- Bi(0001) deposited on WSi2(101) (molybdenum disilicide type): r2SCAN+rVV10 interfacial work of separation 0.90 J/m^2, adhesion work (no more than twice the surface energy of the metal) 0.62 J/m^2, equilibrium wetting angle θ_eq 0 degrees, interface spacing 1.94 Å
- tetragonal YB4(110) on top of tetragonal YSi2(001): r2SCAN+rVV10 interfacial work of separation 2.56 J/m^2, shortest interatomic distance across the interface 2.09 Å, ΔΦ (film relative to the substrate) -1.52 eV
- cubic TiN(100) on top of rock-salt NbN(100): r2SCAN+rVV10 interfacial work of separation 3.48 J/m^2, shortest interatomic distance across the interface 2.12 Å, ΔΦ (film relative to the substrate) -0.28 eV
- tetragonal MgF2(101) on top of tetragonal FeF2(101): r2SCAN+rVV10 interfacial work of separation 1.69 J/m^2, shortest interatomic distance across the interface 1.98 Å, potential step due to the interface dipole -0.11 eV
- marcasite-type NiSb2(101) on top of cubic BaNbO3(100): r2SCAN+rVV10 interfacial work of separation 1.31 J/m^2, shortest interatomic distance across the interface 3.47 Å, ΔΦ (film relative to the substrate) 2.43 eV
- cubic GaP(110) on top of tetragonal ZnGeP2(110): r2SCAN+rVV10 interfacial work of separation 2.06 J/m^2, shortest interatomic distance across the interface 2.32 Å, interface dipole barrier -0.07 eV
- hexagonal BN(0001) on top of monoclinic CaGa4O7(20-1): r2SCAN+rVV10 interfacial work of separation 0.29 J/m^2, shortest interatomic distance across the interface 2.38 Å, potential step due to the interface dipole -0.99 eV
- Fm-3m PtSn2(111) on P63/mmc Ti2AlN(0001): r2SCAN+rVV10 interfacial work of separation 2.95 J/m^2, shortest interatomic distance across the interface 2.67 Å, ΔΦ (film relative to the substrate) -0.55 eV
- hexagonal Ta4AlC3(0001) on top of tetragonal Sn(110): r2SCAN+rVV10 interfacial work of separation 3.03 J/m^2, shortest interatomic distance across the interface 2.87 Å, ΔΦ (film relative to the substrate) 0.39 eV
- tetragonal NbPd3(101) on top of cubic BP(110): r2SCAN+rVV10 (remark: this method failed a lab check: work of separation) interfacial work of separation 3.67 J/m^2
- Fm-3m Pd(111) on P3121 Se(10-10): r2SCAN+rVV10 (remark: this method failed a lab check: work of separation) interfacial work of separation 1.93 J/m^2
- orthorhombic Pd3B(110) on top of orthorhombic AuSn4(010): r2SCAN+rVV10 interfacial work of separation 2.21 J/m^2, shortest interatomic distance across the interface 2.31 Å, ΔΦ (film relative to the substrate) 0.66 eV